First-principles data

| crystal | system | theory | remark | result |
|---|---|---|---|---|
| Ge at an Ta site in a-Ni50Ta50 | mean over sites | PBEsol on r2SCAN geometries | not checked against measurements; a learned potential made the glass; only 2 sites gave a value; sites were chosen for an easy hop of the host's atom | solute–vacancy binding energy for an adjacent Ta vacancy (positive = attraction) 0.00 eV; jump barrier into an adjacent tantalum vacancy 0.36 eV |
| Ir on Ta's site in amorphous Ta4N5 | mean over sites | DFT (r2SCAN) | not checked against measurements; a learned potential made the glass; some hops differ from the host atom's; only 2 sites gave a value; sites were chosen for an easy hop of the host's atom | solute–vacancy binding energy for an adjacent Ta vacancy (positive = attraction) -0.69 eV; vacancy-hop activation energy relative to Ta self-diffusion (migration barrier difference minus binding energy) 0.91 eV |
| Zr at an Ta site in a-Ru37Ta37N26 | mean over sites | PBEsol on r2SCAN geometries | not checked against measurements; a learned potential made the glass; only 2 sites gave a value; sites were chosen for an easy hop of the host's atom | solute–vacancy binding energy for an adjacent Ta vacancy (positive = attraction) -0.09 eV; jump barrier into an adjacent tantalum vacancy 1.25 eV; vacancy-hop activation energy relative to Ta self-diffusion (migration barrier difference minus binding energy) -0.22 eV |
| Na on Ta's site in amorphous Ta39Al14N47 | mean over sites | DFT (r2SCAN) | not checked against measurements; a learned potential made the glass; only 2 sites gave a value; sites were chosen for an easy hop of the host's atom | solute–vacancy binding energy for an adjacent Ta vacancy (positive = attraction) -0.70 eV; jump barrier into an adjacent tantalum vacancy 0.53 eV; vacancy-hop activation energy relative to Ta self-diffusion (migration barrier difference minus binding energy) -0.33 eV |